Calculated properties

We ran r2SCAN on interstitial F in MgZnO2 [Pmc21] (an ordered alloy) and found that its distance from the F atom to its nearest neighbour, Zn (charge 0) is 2.03 Å.